Calculations on a Zn atom (bonded to 5 O; 2.50 Å from the defect) at interstitial H (charge -1; as a hydroxyl; nearest metals Zn at 2.5 Å, In at 2.7 Å, In at 2.9 Å, Zn at 3.0 Å and In at 3.4 Å) in low-density amorphous InGaZnO4 (5.24 g/cm³) with r2SCAN meta-GGA (remark: not checked against measurements; a learned potential made the glass; the structure isn't a minimum in HSE06; it may ionize in a larger cell; metals trap two of the electrons, and in HSE06 such forms are almost never as stable as charge +1; without the cell's charged background, about 0.2 eV higher per unit of positive charge; with the core hole its sign may differ) yield an initial-state chemical shift of the Zn 1s binding energy from its mean in the defect-free film of -0.36 eV and a Zn 1s binding energy shift in the initial-state approximation, relative to the same atom without the defect of 0.03 eV.
Calculations on the etch step (*O)2SiF2 + HF(g) + H2O(g) → (*O)SiF3 + *OH + H2O(g) (HF breaking the Si-O back bond, with H2O as the proton's relay; once the site has reacted with 1 HF) on crystalline SiO2 in the α-cristobalite form, (101) face, with 4.9 F atoms/nm² (A = 1.63 nm² per surface cell) with ωB97M-V//r²SCAN+rVV10 (remark: not checked against measurements) yield a co-adsorption energy of both molecules before reaction (negative if bound) of -0.82 eV, a net reaction energy including product desorption, relative to the separated reactants of -0.21 eV, an energy of reaction at the most favorable site found, from isolated reactants to desorbed products of -0.46 eV and a reaction energy from the separated reactants to the adsorbed products, before desorption of -0.69 eV.